Relaxed structures from a DFT study of gaseous P(NHMe)3; name: tris(methylamino)phosphine

They can include metastable forms and fragments. An ion may have rearranged or come apart. Learned potentials proposed many of the starting structures.

The neutral form of P(NHMe)3 (3 C, 12 H, 3 N and 1 P atoms, singlet), relaxed in ωB97X-D3(BJ):
19
pbc="F F F"
P -0.239 0.169 -0.898
C -2.664 0.213 0.301
N -1.453 -0.572 0.079
H -3.201 0.481 -0.63
H -2.398 1.149 0.814
H -3.355 -0.344 0.952
H -1.665 -1.489 -0.295
C 0.72 1.081 1.545
N 0.242 1.362 0.201
H 0.611 1.967 2.191
H 1.779 0.762 1.574
H 0.107 0.275 1.975
H 0.627 2.186 -0.232
C 2.043 -1.137 -1.564
N 0.817 -1.156 -0.782
H 1.821 -0.749 -2.57
H 2.444 -2.157 -1.68
H 2.839 -0.502 -1.129
H 0.927 -1.538 0.15

The cation of P(NHMe)3 (3 C, 12 H, 3 N and 1 P atoms, charge +1, doublet), relaxed in ωB97X-D3(BJ):
19
pbc="F F F"
P 0.095 -0.617 0.2
C -0.061 1.458 2.024
N -0.078 0.025 1.692
H -0.748 1.636 2.862
H -0.407 2.035 1.158
H 0.947 1.798 2.306
H 0.069 -0.61 2.466
C 1.981 1.026 -0.869
N 0.603 0.522 -0.849
H 1.977 2.125 -0.85
H 2.512 0.664 0.023
H 2.52 0.676 -1.761
H 0.01 0.746 -1.638
C -1.47 -2.115 -1.464
N -1.344 -1.18 -0.338
H -1.66 -3.14 -1.113
H -0.538 -2.112 -2.047
H -2.292 -1.796 -2.119
H -2.116 -1.144 0.316
